First-principles data

rev-vdW-DF2 predicts that SnSiS2F2 [Pmn21] has an effective mass of electrons of 0.92 m0.
GGA-PBEsol gives a 2D sheet of Sn2TiS6 an effective mass of electrons of 0.78 m0.
r²SCAN gives NbTaO5 [P2/m] (under +0.75% shear between [001] and [010]) (remark: doubtful) an effective mass of electrons of 0.72 m0.
GGA-PBE predicts that TiSc2BaO6 [R32] has an effective mass of electrons of 1.05 m0.
r²SCAN predicts that NaSb [P21/c] (-2.4% biaxial strain parallel to (100)) has an effective mass of electrons of 0.28 m0.
vdW-DF-cx gives MgGeO2 [Cmc21] an effective mass of electrons of 0.42 m0.
GGA-PBEsol gives HfZrO4 (HZO) [P21] an effective mass of electrons of 1.32 m0.
GGA-PBE predicts that BeHgCdTe3 [P3m1] (+1.5% uniaxial deformation along [1-100]) has an effective mass of electrons of 0.05 m0.
r2SCAN+D3(BJ) predicts that Al2TeSe [R3m] (remark: doubtful) has an effective mass of electrons of 0.44 m0.
GGA-PBE gives GeSi6C7 [R3m] (+1% uniaxial strain along [11-20], other dimensions held) an effective mass of electrons of 0.42 m0.
GGA-PBEsol gives PtPdI4 [Pc] (remark: doubtful) an effective mass of electrons of 0.49 m0.
rVV10 predicts that hexagonal boron nitride (-2% biaxial strain parallel to (0001)) has an effective mass of electrons of 0.55 m0.